DFT results

La8AgAuAl2 (space group I4/mmm)
functional: PET-OMat-S (machine-learned potential)
remark: doubtful: the cells may differ in a second way, such as a distortion that only some of them made, so their differences needn't come from the stated change
Γ-point frequency of the computational cell's topmost phonon branch: 212.5 cm⁻¹

MgHg3Te4 (space group P-43m)
functional: PET-OMat-S (machine-learned potential)
Γ-point frequency of the computational cell's topmost phonon branch: 228.8 cm⁻¹
formation energy referenced to the F-43m phases of HgTe and MgTe: 10.54 meV/atom

Zn2SnSiAs2P2 (space group P1)
functional: hybrid DFT (HSE06)
Γ-point frequency of the computational cell's topmost phonon branch: 462.1 cm⁻¹
formation energy referenced to the I-4 phases of Zn2SnSiAs4 and Zn2SnSiP4: 3.424 meV/atom

Zr2N2Se (space group C2/m)
functional: DFT (r2SCAN)
Γ-point frequency of the computational cell's topmost phonon branch: 669.1 cm⁻¹

beta-MoO3
functional: HISS
Γ-point frequency of the computational cell's topmost phonon branch: 1118 cm⁻¹

KGaGeSe4 (space group I-4)
functional: DFT (r2SCAN)
Γ-point frequency of the computational cell's topmost phonon branch: 275.5 cm⁻¹

In3GaAs4 (space group Amm2)
functional: DFT-PBEsol
Γ-point frequency of the computational cell's topmost phonon branch: 243.9 cm⁻¹
formation energy referenced to the P42/mnm phases of InAs and GaAs: 15.38 meV/atom

CuAgGaBO4 (space group I-4)
functional: SevenNet-0 (machine-learned potential)
Γ-point frequency of the computational cell's topmost phonon branch: 804.5 cm⁻¹